First-principles data

[r²SCAN] BiO6RuTc in No. 149: ΔEf = -1.4 eV/atom
[r2SCAN+U] IrNi2O5 in No. 15: ΔEf = -1.0 eV/atom